## β-Si3N4(0001) with surface densities of 6.0 NH2/nm² and 6.0 NH/nm², etch step (*N)2(*NH)Si(NH2) + HF(g) + H2O(g) → (*N)2SiF(NH2)···*NH2 + H2O(g) (HF adding across the Si-N back bond (to *NH), with H2O as the proton's relay), 1.50 nm² supercell
transition-state theory on HSE06-D3(BJ)//r2SCAN+rVV10 results
remark: r2SCAN+rVV10 missed its lab check on barriers; a lower path may exist; the products lie above the transition state
log10(k/s⁻¹) from the adsorbed state at 25 °C: -11.7
log10(k/s⁻¹) from the adsorbed state at 250 °C: -1.5
log10(k/s⁻¹) from the adsorbed state at 600 °C: 3.9

## α-cristobalite SiO2(101) at a single-silanol coverage of 4.9 groups/nm², etch step (*CH2)SiF(CH3)2 + HF(g) + NH3(g) → *CH3 + NH3(g) + SiF2(CH3)2(g) (HF breaking the last Si-C back bond, with NH3 as the proton's relay), cell area 1.63 nm²
transition-state theory on rev-vdW-DF2//r2SCAN+rVV10 results
remark: r2SCAN+rVV10 missed its lab check on barriers; a higher saddle may lie on the way
log10(k/s⁻¹) for barrier crossing from the adsorbed state at 25 °C: -15.7
log10(k/s⁻¹) for barrier crossing from the adsorbed state at 250 °C: -3.7
log10(k/s⁻¹) for barrier crossing from the adsorbed state at 600 °C: 2.8

## otherwise clean Si(001)-2×1, with its top layer of Ge, reaction SnH2* → SnH* + H* (decomposition of an adsorbed fragment; the group's H moves to a surface Ge atom that is two bonds from its site) bridging the two atoms of one dimer (Ge and Ge), 2.36 nm² cell
transition-state theory on RPBE//r2SCAN+rVV10 results
remark: r2SCAN+rVV10 missed its lab check on barriers
log₁₀ k at 400 °C (barrier crossing, k in s⁻¹): 9.3
log₁₀ k at 600 °C (barrier crossing, k in s⁻¹): 10.1
log₁₀ k at 800 °C (barrier crossing, k in s⁻¹): 10.5
log₁₀ k at 1000 °C (barrier crossing, k in s⁻¹): 10.8

## Si(100)-(2×1), with one H on each dimer atom, reaction Si-H* + GaMe3 → Si-Me* + GaHMe2 (ligand's swap with surface hydrogen), 1.18 nm² cell
transition-state theory on r2SCAN+rVV10 results
remark: not checked against measurements
log10(k/s⁻¹) from the adsorbed state at 300 °C: 1.4
log10(k/s⁻¹) from the adsorbed state at 400 °C: 2.8

## ScF3(100) at its sixfold site, ligand transfer F* + BCl3 → Cl* + BFCl2, which hands Cl to a top Sc atom (originally bonded to 6 F), 1.62 nm² cell
transition-state theory on rev-vdW-DF2//r2SCAN+rVV10 results
remark: r2SCAN+rVV10 missed its lab check on barriers; the products lie above the transition state
log10(k/s⁻¹) from the adsorbed state at 150 °C: 9.8
log10(k/s⁻¹) from the adsorbed state at 250 °C: 10.5
log10(k/s⁻¹) from the adsorbed state at 350 °C: 10.9

## clean (111) surface of Pt, reaction WCl5 → WCl4* + Cl* (dissociative adsorption), 1.07 nm² supercell
transition-state theory on r2SCAN+rVV10 results
remark: this method missed its lab check on barriers; its electronic state is in doubt
log10(k/s⁻¹) from the adsorbed state at 100 °C: 10.1
log10(k/s⁻¹) from the adsorbed state at 200 °C: 10.8
log10(k/s⁻¹) from the adsorbed state at 300 °C: 11.2
log10(k/s⁻¹) from the adsorbed state at 400 °C: 11.5

## hydroxylated β-Ga2O3(010), with 5.8 terminal OH and 5.8 bridging OH per nm², reaction O-H* + O-GaCl2* → (O)2GaCl* + HCl (later ligand exchange; following O-H* + GaCl3 → O-GaCl2* + HCl; the grafted Ga is bonded to one O and two OH of the surface), 1.37 nm² cell
transition-state theory on r2SCAN+rVV10 results
remark: this method missed its lab check on barriers; a lower path may exist; the products lie above the transition state; the saddle may be that of another motion
log10 k (k in s⁻¹) at 100 °C: -5.3
log10 k (k in s⁻¹) at 200 °C: -1.3
log10 k (k in s⁻¹) at 300 °C: 1.3
log10 k (k in s⁻¹) at 400 °C: 3.1

## otherwise clean InAs(001)-β2(2×4) surface, reaction C2H5* → H* + C2H4(g) (β-hydride elimination; the group's β H atom goes to a surface As atom that is bonded to its site) at a threefold atom at the trench's edge and the dimer atom that it bears (In-C2H5 and bare As), 2.96 nm² supercell
transition-state theory on rev-vdW-DF2//r2SCAN+rVV10 results
remark: not checked against measurements
log10 of the rate coefficient in s⁻¹ for crossing the barrier from the path's starting point at 400 °C: 3.9
log10 of the rate coefficient in s⁻¹ for crossing the barrier from the path's starting point at 550 °C: 5.5
log10 of the rate coefficient in s⁻¹ for crossing the barrier from the path's starting point at 700 °C: 6.7